DFT results

Calculations on Mn3PtNi4 [Cmmm] with GGA-PBEsol yield a bulk modulus of 190 GPa. Calculations on tetragonal Cs2NbSeCl5 [No. 107] with GAM yield a bulk modulus of 12 GPa. With GGA-PBEsol, we obtain for BaTiPt [P4/nmm] a bulk modulus of 51 GPa. Calculations on orthorhombic Zr3AlN [No. 63] with PET-OMAD-S (machine-learned potential) yield a bulk modulus of 124 GPa. Calculations on orthorhombic YScN2 [No. 47] with r²SCAN yield a bulk modulus of 187 GPa. Calculations on monoclinic V3WCr [No. 12] with PET-OMat-S (machine-learned potential) yield a bulk modulus of 209 GPa. With GGA-PBEsol, we obtain for rhombohedral La2AsTe [No. 166] a bulk modulus of 66 GPa. With r²SCAN, we obtain for orthorhombic Ag4Au4Sn [No. 44] a bulk modulus of 114 GPa. With GGA-PBEsol, we obtain for tetragonal NiPd3Si4 [No. 107] a bulk modulus of 177 GPa. Calculations on monoclinic LaAg4In8 [No. 12] with r²SCAN yield a bulk modulus of 64 GPa. With PET-OMat-S (machine-learned potential), we obtain for tetragonal V10MnCuSi4 [No. 121] a bulk modulus of 180 GPa. Calculations on rhombohedral CaYPTe [No. 160] with MACE-MPA-0 (machine-learned potential) yield a bulk modulus of 52 GPa. With MACE-MPA-0 (machine-learned potential), we obtain for orthorhombic KRbCo4Se4 [No. 65] a bulk modulus of 34 GPa. Calculations on Hf2PdNiSi2 [R3m] with GGA-PBEsol yield a bulk modulus of 161 GPa. With GGA-PBEsol, we obtain for ScFeSi [I4/mmm] a bulk modulus of 120 GPa. Calculations on triclinic Be2GeSiAsP3 [No. 1] with GGA-PBEsol yield a bulk modulus of 90 GPa.